Simulation summary

Compound & Symmetry & System & Theory & Remark & Static relative permittivity \\
\hline
MgCu2SiSe4 & Pmn21 & +2.4% uniaxial strain along [010], other dimensions held & PBEsol & doubtful & 11 \\